third intermediate in the aqueous cleavage of the Si-O bond of SiF3-OB(OH)2 (a cluster model of borosilicate glass) by H3PO4, 3 further explicit waters, etchant at 1 mol/L, associative path; at this point: adduct; ωB97M-V/SMD//B3LYP-D4; Si-O Wiberg bond order (bond to the leaving group) 0.37; intrinsic atomic orbital charge on the central Si 1.97 e; intrinsic atomic orbital charge on the leaving O -0.71 e
the second intermediate in the aqueous cleavage of the Si-O bond of Si(OSiH3)F2-OSiH3 (a cluster model of SiO2) by acid hydrolysis with H3O⁺, 3 further explicit waters, etchant at 1 mol/L, associative path; at this point: adduct; ωB97M-V/SMD//B3LYP-D4; Si-O Wiberg bond order (bond to the leaving group) 0.41; intrinsic atomic orbital charge on the central Si 2.00 e; intrinsic atomic orbital charge on the leaving O -0.83 e